We ran r2SCAN+rVV10 on m-phase HfO$_{2}$ (P21/c) with a silicon content of 6.25% of all cations (on a (001) polar-phase template at +1% epitaxial strain, in its own energetically favored orientation, one Hf$_{30}$Si$_{2}$O$_{64}$ quasirandom configuration) and found that its cell volume normalised by the number of cation sites is 33.89 Å3 and its average biaxial film stress σ$_{f}$ (compressive negative) is -2.3 GPa. When polar orthorhombic (Pca21) Hf0.25Zr0.75O2 with Ge on 6.25% of the cation sites (stress-free, one quasi-random Zr23Hf7Ge2O64 cell) is calculated with r2SCAN+rVV10, the cell volume normalised by the number of cation sites is 33.65 Å3 and the ⟨δ$_{polar}$⟩ of the anions from fluorite sites is 0.236 angstrom. We ran r2SCAN+rVV10 on polar o-ZrO$_{2}$ co-doped with cation-site Al (6.25%) and anion-site F (3.12%) (no applied stress, Zr$_{30}$Al$_{2}$O$_{62}$F$_{2}$ quasirandom supercell (one configuration), homogeneous reversal via polar-spacer layer interchange) and found that its transition-state cell volume normalized per cation site is 33.92 Å3 and its calculated VBM–CBM gap (at the transition state) is 4.6 eV. We ran r2SCAN+rVV10 on lanthanum-doped ZrO$_{2}$ in the polar Pca2_1 phase, La on 12.5% of cation sites with compensating V_O on 3.12% of O sites ((001) film, 0% biaxial strain, one Zr$_{28}$La$_{4}$O$_{62}$ SQS) (remark: the polar phase is strongly distorted) and found that its cell volume normalised by the number of cation sites is 35.21 Å3, its ⟨δ$_{polar}$⟩ of the anions from fluorite sites is 0.178 angstrom and its average biaxial film stress σ$_{f}$ (compressive negative) is 0.0 GPa. We ran r2SCAN+rVV10 on polar orthorhombic (Pca21) HfO2 with Ti on 6.25% of the cation sites ((111) film at +2% biaxial strain, one quasi-random Hf30Ti2O64 cell) and found that its cell volume normalised by the number of cation sites is 33.63 Å3, its ⟨δ$_{polar}$⟩ of the anions from fluorite sites is 0.249 angstrom and its average biaxial film stress σ$_{f}$ (compressive negative) is 5.9 GPa. When P42/nmc-phase HfO$_{2}$ with 12.5% Y and 6.25% Ge cation substitution, compensated by vacancies on 3.12% of the O sites (zero external stress, random alloy modelled by one Hf$_{26}$Y$_{4}$Ge$_{2}$O$_{62}$ SQS) is calculated with r2SCAN+rVV10 (remark: the tetragonal cell is distorted, and is tetragonal only on average), the cell volume normalised by the number of cation sites is 33.24 Å3. We ran r2SCAN+rVV10 on polar orthorhombic Hf$_{0.5}$Zr$_{0.5}$O$_{2}$ (No. 29) with 9.38% of the anions replaced by N and 4.69% of the O sites vacant to balance charge (zero external stress, random alloy modelled by one Hf$_{16}$Zr$_{16}$O$_{55}$N$_{6}$ SQS) (remark: a more distorted form of the stress-free polar phase is lower) and found that its cell volume normalised by the number of cation sites is 33.63 Å3 and its ⟨δ$_{polar}$⟩ of the anions from fluorite sites is 0.216 angstrom. When wurtzite GaN doped with 33.3% Gd on the cation sites ((0001) film, +2% biaxial strain, one Ga$_{32}$Gd$_{16}$N$_{48}$ SQS) is calculated with r2SCAN+rVV10, the cell volume normalised by the number of cation sites is 27.39 Å3, the c/a ratio is 1.511, the mean wurtzite u value is 0.3967 and the average biaxial film stress σ$_{f}$ (compressive negative) is 4.4 GPa. We ran r2SCAN+rVV10 on wurtzite GaN co-doped with Be (8.33% of cation sites) and Si (8.33% of cation sites) (zero external stress, random alloy modelled by one Ga$_{40}$Be$_{4}$Si$_{4}$N$_{48}$ SQS) and found that its cell volume normalised by the number of cation sites is 21.61 Å3, its c/a ratio is 1.629 and its mean wurtzite u value is 0.3773. We ran r2SCAN+rVV10 on wurtzite AlN doped with 16.7% Sc on the cation sites ((0001) film, in-plane biaxial strain -2%, a single quasi-random Al$_{40}$Sc$_{8}$N$_{48}$ configuration, best (lowest) unconstrained path found for reversing P in 48 f.u.) and found that its transition-state cell volume normalized per cation site is 21.92 Å3, its c/a ratio at the transition state is 1.672 and its calculated VBM–CBM gap (at the transition state) is 4.0 eV. When cadmium-doped Hf$_{0.5}$Zr$_{0.5}$O$_{2}$ in the polar Pca2_1 phase, Cd on 6.25% of cation sites with compensating V_O on 3.12% of O sites (no applied stress, Hf$_{15}$Zr$_{15}$Cd$_{2}$O$_{62}$ quasirandom supercell (one configuration), homogeneous reversal via polar-spacer layer interchange) is calculated with r2SCAN+rVV10, the transition-state cell volume normalized per cation site is 33.83 Å3 and the calculated VBM–CBM gap (at the transition state) is 3.8 eV. When polar orthorhombic (Pca21) Hf$_{0.5}$Zr$_{0.5}$O$_{2}$ with Sc on 12.5% of the cation sites and Ta on 12.5% of the cation sites (unstressed, one Hf$_{12}$Zr$_{12}$Sc$_{4}$Ta$_{4}$O$_{64}$ SQS, uniform polarization inversion, SA-type oxygen displacement across the cation planes, Pbcm structure on the path) is calculated with r2SCAN+rVV10, the transition-state cell volume normalized per cation site is 32.31 Å3 and the calculated VBM–CBM gap (at the transition state) is 4.0 eV. When layered hexagonal (held flat) GaN with Sc on 16.7% of the cation sites (clamped to the wurtzite phase's (0001) plane at 0% biaxial strain, one quasi-random Ga40Sc8N48 cell) is calculated with r2SCAN+rVV10, the cell volume normalised by the number of cation sites is 22.43 Å3, the c/a ratio is 1.530 and the average biaxial film stress σ$_{f}$ (compressive negative) is -19.9 GPa. We ran r2SCAN+rVV10 on rock-salt GaN co-doped with 25 at.% Mg and 25 at.% Hf (cation basis) (zero external stress, random alloy modelled by one Ga$_{24}$Mg$_{12}$Hf$_{12}$N$_{48}$ SQS) and found that its cell volume normalised by the number of cation sites is 20.55 Å3. When polar orthorhombic (Pca21) Hf0.5Zr0.5O2 with In on 6.25% of the cation sites and Ta on 6.25% of the cation sites (stress-free, one quasi-random Hf14Zr14In2Ta2O64 cell) is calculated with r2SCAN+rVV10, the cell volume normalised by the number of cation sites is 33.44 Å3 and the ⟨δ$_{polar}$⟩ of the anions from fluorite sites is 0.285 angstrom. When calcium-doped ZrO$_{2}$ in the polar Pca2_1 phase, Ca on 3.12% of cation sites with compensating V_O on 1.56% of O sites ((111) epitaxial film, biaxial strain of -1%, alloy modelled by one Zr$_{31}$CaO$_{63}$ SQS, spatially uniform switching via a tetragonal structure) is calculated with r2SCAN+rVV10, the transition-state cell volume normalized per cation site is 33.79 Å3 and the calculated VBM–CBM gap (at the transition state) is 4.2 eV. We ran r2SCAN+rVV10 on scandium-doped Hf$_{0.5}$Zr$_{0.5}$O$_{2}$ in the polar Pca2_1 phase, Sc on 6.25% of cation sites with compensating V_O on 1.56% of O sites ((111) film, +3% biaxial strain, one Hf$_{15}$Zr$_{15}$Sc$_{2}$O$_{63}$ SQS) and found that its cell volume normalised by the number of cation sites is 34.60 Å3, its ⟨δ$_{polar}$⟩ of the anions from fluorite sites is 0.224 angstrom and its average biaxial film stress σ$_{f}$ (compressive negative) is 8.3 GPa. We ran r2SCAN+rVV10 on lanthanum-doped tetragonal Hf$_{0.5}$Zr$_{0.5}$O$_{2}$ (space group P42/nmc) with La on 6.25% of its cation sites and compensating vacancies on 1.56% of its O sites (on a (001) polar-phase template at -1% epitaxial strain, in its own energetically favored orientation, one Hf$_{15}$Zr$_{15}$La$_{2}$O$_{63}$ quasirandom configuration) (remark: the tetragonal cell is distorted, and is tetragonal only on average) and found that its cell volume normalised by the number of cation sites is 33.64 Å3 and its average biaxial film stress σ$_{f}$ (compressive negative) is -3.9 GPa. When Ga-doped m-ZrO$_{2}$ (P21/c), 6.25 cat% Ga, with 1.56% compensating O vacancies (on a (001) polar-phase template at -3% epitaxial strain, in its own energetically favored orientation, one Zr$_{30}$Ga$_{2}$O$_{63}$ quasirandom configuration) is calculated with r2SCAN+rVV10, the cell volume normalised by the number of cation sites is 33.58 Å3 and the average biaxial film stress σ$_{f}$ (compressive negative) is -12.4 GPa. When polar orthorhombic (Pca21) HfO$_{2}$ with Ti on 12.5% of the cation sites ((001) film, -2% biaxial strain, one Hf$_{28}$Ti$_{4}$O$_{64}$ SQS) is calculated with r2SCAN+rVV10, the cell volume normalised by the number of cation sites is 31.64 Å3, the ⟨δ$_{polar}$⟩ of the anions from fluorite sites is 0.304 angstrom and the average biaxial film stress σ$_{f}$ (compressive negative) is -10.1 GPa. We ran r2SCAN+rVV10 on wurtzite AlN doped with 25% Sc on the cation sites ((0001) film, in-plane biaxial strain +2%, a single quasi-random Al$_{36}$Sc$_{12}$N$_{48}$ configuration, best (lowest) unconstrained path found for reversing P in 48 f.u.) and found that its transition-state cell volume normalized per cation site is 22.78 Å3, its c/a ratio at the transition state is 1.484 and its calculated VBM–CBM gap (at the transition state) is 3.0 eV. We ran r2SCAN+rVV10 on magnesium-doped ZrO$_{2}$ in the polar Pca2_1 phase, Mg on 3.12% of cation sites with compensating V_O on 1.56% of O sites ((111) film, +1% biaxial strain, one Zr$_{31}$MgO$_{63}$ SQS) and found that its cell volume normalised by the number of cation sites is 34.30 Å3, its ⟨δ$_{polar}$⟩ of the anions from fluorite sites is 0.262 angstrom and its average biaxial film stress σ$_{f}$ (compressive negative) is 3.5 GPa. When Hf,C-codoped wurtzite Al$_{0.67}$Sc$_{0.33}$N with 4.17% of the cation sites occupied by Hf and 4.17% of the anion sites by C (zero external stress, random alloy modelled by one Al$_{30}$Sc$_{16}$Hf$_{2}$C$_{2}$N$_{46}$ SQS) is calculated with r2SCAN+rVV10, the cell volume normalised by the number of cation sites is 23.38 Å3, the c/a ratio is 1.499 and the mean wurtzite u value is 0.4026. When wurtzite Al$_{0.67}$Sc$_{0.33}$N doped with 8.33% Y on the cation sites ((0001) film, -1% biaxial strain, one Al$_{28}$Sc$_{16}$Y$_{4}$N$_{48}$ SQS) is calculated with r2SCAN+rVV10, the cell volume normalised by the number of cation sites is 23.90 Å3, the c/a ratio is 1.545, the mean wurtzite u value is 0.3939 and the average biaxial film stress σ$_{f}$ (compressive negative) is -2.6 GPa. When the antipolar Pbca phase of ZrO$_{2}$ with 12.5% cation-site Al and 6.25% anion-site F substitution (zero external stress, random alloy modelled by one Zr$_{28}$Al$_{4}$O$_{60}$F$_{4}$ SQS) is calculated with r2SCAN+rVV10, the cell volume normalised by the number of cation sites is 33.30 Å3. When zinc-doped ZrO$_{2}$ in the polar Pca2_1 phase, Zn on 3.12% of cation sites with compensating V_O on 1.56% of O sites ((111) film, -2% biaxial strain, one Zr$_{31}$ZnO$_{63}$ SQS) is calculated with r2SCAN+rVV10, the cell volume normalised by the number of cation sites is 33.19 Å3, the ⟨δ$_{polar}$⟩ of the anions from fluorite sites is 0.288 angstrom and the average biaxial film stress σ$_{f}$ (compressive negative) is -7.4 GPa. We ran r2SCAN+rVV10 on polar orthorhombic (Pca21) Hf$_{0.5}$Zr$_{0.5}$O$_{2}$ with In on 12.5% of the cation sites and Ta on 12.5% of the cation sites (zero external stress, random alloy modelled by one Hf$_{12}$Zr$_{12}$In$_{4}$Ta$_{4}$O$_{64}$ SQS) and found that its cell volume normalised by the number of cation sites is 33.38 Å3 and its ⟨δ$_{polar}$⟩ of the anions from fluorite sites is 0.283 angstrom. We ran r2SCAN+rVV10 on polar orthorhombic (Pca21) ZrO2 with Gd on 6.25% of the cation sites, Ce on 3.12% of the cation sites and compensating vacancies on 1.56% of the O sites (stress-free, one quasi-random Zr29Gd2CeO63 cell, uniform polarization reversal through the tetragonal structure) (remark: 4f levels left out) and found that its transition-state cell volume normalized per cation site is 34.58 Å3 and its calculated VBM–CBM gap (at the transition state) is 2.4 eV. When yttrium-doped ZrO$_{2}$ in the polar Pca2_1 phase, Y on 6.25% of cation sites with compensating V_O on 1.56% of O sites ((001) epitaxial film, biaxial strain of +2%, alloy modelled by one Zr$_{30}$Y$_{2}$O$_{63}$ SQS, spatially uniform switching via a tetragonal structure) is calculated with r2SCAN+rVV10 (remark: the tetragonal structure is no minimum here, so the path may pass by others), the transition-state cell volume normalized per cation site is 35.26 Å3 and the calculated VBM–CBM gap (at the transition state) is 4.1 eV. When polar orthorhombic (Pca21) Hf$_{0.5}$Zr$_{0.5}$O$_{2}$ with Ge on 6.25% of the cation sites ((111) film, in-plane biaxial strain -1%, a single quasi-random Hf$_{15}$Zr$_{15}$Ge$_{2}$O$_{64}$ configuration, best (lowest) unconstrained path found for reversing P in 32 f.u.) is calculated with r2SCAN+rVV10, the transition-state cell volume normalized per cation site is 33.41 Å3 and the calculated VBM–CBM gap (at the transition state) is 4.6 eV.